Computed values

At the DFT (PBEsol) level, ordered Sn0.5Si0.5O2 (space group I41md) shows a hole effective mass mh* harmonically averaged over directions of 1.372 m₀, a G_Hill of 95.53 GPa, a Hill-averaged Young's modulus of 249.8 GPa, an elastic stiffness constant C11 of 411.4 GPa, an elastic stiffness constant C12 of 11.47 GPa and an elastic stiffness constant C13 of 156.3 GPa.

According to DFT-LDA, ordered Y3In0.5Ga0.5N4 (space group C2/m) has a hole effective mass mh* harmonically averaged over directions of 0.640 m₀.

At the BLYP level, ordered Sn1.5Ge1.5N4 (space group Pm) (+1.5% biaxial strain in the (001) plane) (remark: doubtful) shows a hole effective mass mh* harmonically averaged over directions of 3.613 m₀.

According to vdW-DF-C09, CuBiO2 (space group Immm) has a hole effective mass mh* harmonically averaged over directions of 1.353 m₀.

At the DFT (PBEsol) level, ordered K0.5Rb0.5YCdAs2 (space group Cm) (-1.5% biaxial strain in the (001) plane) shows a hole effective mass mh* harmonically averaged over directions of 0.397 m₀, a strain energy of 3.381 meV per atom and a direction-averaged in-plane stress σip (positive for tension) of -1.323 GPa.

At the DFT (PBEsol) level, Si2GeO6 (space group C222) (+2% biaxial strain in the (010) plane) (remark: doubtful) shows a hole effective mass mh* harmonically averaged over directions of 2.881 m₀.

At the DFT (r2SCAN) level, Al1 Bi1 O6 Sc2 (space group R3) shows a hole effective mass mh* harmonically averaged over directions of 4.724 m₀.

According to DFT (PBE), Pb3ZrTi2O9 (space group P4mm) has a hole effective mass mh* harmonically averaged over directions of 0.608 m₀.

According to DFT-LDA, Mo4SSe5Te2 (space group Pm) has a hole effective mass mh* harmonically averaged over directions of 1.024 m₀.

According to DFT (PBEsol), ordered Hf0.25Zr0.25Ti0.5O2 (space group Pm) (remark: doubtful) has a hole effective mass mh* harmonically averaged over directions of 1.683 m₀.

At the DFT (PBE) level, La1 Mg1 O4 Sc1 (space group I4mm) (on the lattice of MgLaLuO4) shows a hole effective mass mh* harmonically averaged over directions of 2.363 m₀.

According to WC, In1 N4 Sc2 Y1 (space group Pmm2) (+1% biaxial strain in the (001) plane) has a hole effective mass mh* harmonically averaged over directions of 0.353 m₀.

According to GLLB-SC, Cs2 Te3 (space group Cmc21) has a hole effective mass mh* harmonically averaged over directions of 1.416 m₀.

At the DFT (PBE) level, Ge3 Sc2 Se3 Te3 (space group C2/m) (+1.6% uniaxial strain along [001]) (remark: doubtful: the gap is so narrow that the bands may be inverted) shows a hole effective mass mh* harmonically averaged over directions of 0.353 m₀.

According to DFT (PBE), ordered Sn0.75Si0.25C (space group P-43m) (-0.5% biaxial strain in the (001) plane) has a hole effective mass mh* harmonically averaged over directions of 0.502 m₀.

At the DFT (PBE) level, Br6 Cs2 Mg1 Pb1 (space group P4/mmm) shows a hole effective mass mh* harmonically averaged over directions of 0.205 m₀.

At the DFT-LDA level, S1 Se1 Sn1 Zn1 (space group P-6m2) shows a hole effective mass mh* harmonically averaged over directions of 1.133 m₀.

According to DFT (r2SCAN), Hf1 La2 N2 S2 (space group P-6m2) has a hole effective mass mh* harmonically averaged over directions of 0.290 m₀.

According to r2SCAN+rVV10, Mg5 Pb1 S2 Se4 (space group Cm) has a hole effective mass mh* harmonically averaged over directions of 0.776 m₀.

At the DFT (r2SCAN) level, Ga2 N6 Sc1 Y3 (space group C2/m) shows a hole effective mass mh* harmonically averaged over directions of 0.495 m₀.

At the rSCAN level, Ba1 O9 Sn1 Sr2 Ti2 (space group P3m1) (+2% biaxial strain in the (11-20) plane) shows a hole effective mass mh* harmonically averaged over directions of 1.264 m₀.

At the revPBE level, Li2TaNbO6 (space group R-3) shows a hole effective mass mh* harmonically averaged over directions of 1.742 m₀.

According to DFT (PBE), Hf1 O8 Si3 (space group C2/m) (on the lattice of GeSi3O8) has a hole effective mass mh* harmonically averaged over directions of 1.429 m₀.

At the WC level, anatase hafnium dioxide (at 9 GPa) (remark: doubtful) shows a hole effective mass mh* harmonically averaged over directions of 1.570 m₀.

At the DFT-LDA level, Cd1 O2 Sn1 (space group P4/nmm) (at 3 GPa) shows a hole effective mass mh* harmonically averaged over directions of 0.768 m₀.

According to DFT (PBE), Cu7 In1 O4 (space group C2/m) has a hole effective mass mh* harmonically averaged over directions of 1.324 m₀.

At the DFT (PBE) level, GaAlNP (space group Cm) (-3% biaxial strain in the (010) plane, other dimensions held) shows a hole effective mass mh* harmonically averaged over directions of 0.299 m₀, a strain energy of 23.23 meV per atom and a direction-averaged in-plane stress σip (positive for tension) of -8.443 GPa.

At the GLLB-SC level, silver plumbite (space group C2/c) (remark: doubtful) shows a hole effective mass mh* harmonically averaged over directions of 1.182 m₀.

According to DFT (PBE), Nb2O5 (space group I4/mmm) (remark: doubtful) has a hole effective mass mh* harmonically averaged over directions of 1.490 m₀.

According to DFT (PBE), Bi1 Li1 Te2 (space group R3m) has a hole effective mass mh* harmonically averaged over directions of 0.375 m₀.

According to DFT (r2SCAN), InGaAlAs3 (space group P63mc) has a hole effective mass mh* harmonically averaged over directions of 0.164 m₀, a G_Hill of 37.88 GPa, a Hill-averaged Young's modulus of 95.65 GPa, an elastic stiffness constant C11 of 121.3 GPa and an elastic stiffness constant C12 of 44.79 GPa.

At the DFT (r2SCAN) level, BaMgC2O6 (space group R-3m) (+2.25% biaxial strain in the (10-10) plane) (remark: doubtful) shows a hole effective mass mh* harmonically averaged over directions of 1.901 m₀.